Calculated properties

Calculations on (111) cleavage through a layer of substitutional Fe on Rh sites in metallic rhodium (space group Fm-3m) (4.0 Fe per nm² or 1 per 4 primitive cells of the plane, neutral cell, cut between atomic planes 2.19 Å apart) with RPBE on rescaled r2SCAN geometries (remark: not checked against measurements) yield a change in unrelaxed cleavage energy per Fe atom with respect to the pristine crystal of 0.07 eV, a critical stress σ<sub>c</sub> for rigid cleavage, estimated at the r²SCAN peak-stress opening of 29.2 GPa and a relative change in cohesive strength vs. the pure crystal (estimated at the r2SCAN peak-stress separation) of -2.0 %.